Calculated properties

Compound, System, Method, Remark, Result
elemental silicon-I, "Zn_Si–Ga_Si center, charge 0, spin 1/2, about Cs symmetry, nucleus: Si with 3 Si at 2.34 to 2.37 Å and 1 Ga at 2.38 Å, 4.53 Å from the atom with the most spin, mean of 2 alike", HSE06 hybrid DFT, probably depends on the cell's size; the isotropic part lacks core polarization, ²⁹Si principal hyperfine coupling constant (smallest in magnitude) -0.15 MHz; intermediate-magnitude principal value of the ²⁹Si hyperfine tensor -0.17 MHz; ²⁹Si principal hyperfine coupling constant of largest magnitude -8.93 MHz
Ge(111) surface with Cl termination, "reaction GeH2(g) + Cl* → GeH2Cl* (insertion in a surface bond) at a surface Ge atom, 1.25 nm² supercell", rev-vdW-DF2//r2SCAN+rVV10, not checked against measurements; other bonds change too, "adsorption energy before reaction, E(adsorbed) − E(separated) -0.96 eV; energy of the product relative to the separated reactants -2.07 eV"
non-crystalline Ga2O3, "Ga atom (bonded to 6 O; to 5 O without the defect; 3.77 Å from the defect) at an O vacancy holding one H (charge +1; as H on metal; the missing O was bonded to 3 Ga; nearest metals Ga at 1.9 Å, Ga at 2.2 Å, Ga at 2.3 Å, Ga at 3.3 Å and Ga at 3.7 Å)", HSE06 on r2SCAN geometries, such values missed their lab check; a learned potential made the glass, ⁷¹Ga QCC (C_Q) 28.9 MHz
aqueous wet-etch step in which two HF together break the Ge-O bond of the GeO2 model Ge(OH)3-OGe(OH)3, "microsolvated by 3 additional H2O, c(preassociated etchant) = 1 mol/L, associative path", LC-ωPBE-D3(BJ)/SMD//B3LYP-D4, this method missed its lab check, "ΔG of the reactant complex vs. separated reactants (25 °C) 21.5 kJ mol⁻¹; relative Gibbs free energy of TS1 (Ge-F bond forming and 2 H transfers, 25 °C, separated reactants set to zero) 39.8 kJ mol⁻¹; ΔG(INT1, adduct) at 25 °C relative to separated reactants 20.0 kJ mol⁻¹; Gibbs free energy change from the separated reactants to the second intermediate, an adduct, at 25 °C 19.4 kJ mol⁻¹; Gibbs free energy of TS3 (Ge-O bond cleavage) relative to the separated reactants at 25 °C 31.0 kJ mol⁻¹; free energy of the product complex with respect to the isolated reactants at 25 °C 6.4 kJ mol⁻¹"
the reaction SiBrI* → SiI* + Br* on Si-terminated TiSi(210) (axes b < c < a), -, r2SCAN+rVV10//rev-vdW-DF2, not checked against measurements, energy of reaction with all species adsorbed separately 0.08 eV
aqueous [Al(C3H2O4)(OH)(H2O)3], "octahedral, singlet, ligand bound by 2 carboxyl O; ligand, in any protonation state: malonate", ωB97M-V/SMD//B3LYP-D4 with no outer waters, -, Wiberg bond index between Al and the carboxyl O of the ligand 0.43; bond order between aluminum and coordinated OH⁻ from Wiberg analysis 0.57; smallest Al–O(water) Wiberg bond index (WBI) 0.31; largest Wiberg index between aluminum and any aqua ligand 0.32
non-crystalline InGaZnO4, "O atom (bonded to 1 In, 2 Ga and 1 Zn; 3.13 Å from the defect) at an O vacancy (charge 0; the missing O was bonded to 3 In and 1 Ga; nearest metals In at 1.8 Å, In at 2.0 Å, In at 2.2 Å, Ga at 2.4 Å and Ga at 3.3 Å)", r2SCAN meta-GGA, such values missed their lab check; a learned potential made the glass, NQCC C_Q for ¹⁷O 2.34 MHz; asymmetry parameter of the nuclear quadrupole interaction 0.28
amorphous SiO2 with 4.1 OH per nm², "reaction O-SiH2(NEt2)* → O-SiH2(NHEt)* + CH2=CH2 (alkene elimination; following O-H* + SiH2(NEt2)2 → O-SiH2(NEt2)* + HNEt2; the grafted Si is bonded to one O of the surface), 1.45 nm² cell", transition-state theory on ωB97M-V//r2SCAN+rVV10 with a CCSD(T) cluster correction, not checked against measurements; one patch of a glass that a learned potential made, common logarithm of the reaction rate constant over the barrier (s⁻¹) at T = 100 °C -16.3; common logarithm of the reaction rate constant over the barrier (s⁻¹) at T = 200 °C -10.1; common logarithm of the reaction rate constant over the barrier (s⁻¹) at T = 300 °C -6.0; common logarithm of the reaction rate constant over the barrier (s⁻¹) at T = 400 °C -3.1